DFT results

With harmonic transition-state theory on RPBE//rev-vdW-DF2, we obtain for the reaction ZrBr4* + AlCl2* → AlBrCl2* + ZrBr3* on Al-terminated D023-ZrAl3(110) a 200 °C forward rate constant per site at unit coverages, log10(k/s⁻¹) of 3.9, a 300 °C forward rate constant per site at unit coverages, log10(k/s⁻¹) of 5.4, a 400 °C forward rate constant per site at unit coverages, log10(k/s⁻¹) of 6.5 and a log10(k_rev/s⁻¹) at 300 °C, per site at unit coverages of 8.3.